Calculated properties

compound  symmetry  system  method  remark  substitution energy [eV]
Ba2CuO3  Immm  H substituting for O (next to 2 Cu), 1 in 15  vdW-DF  doubtful: it includes the strain energy of another functional's geometry  2.68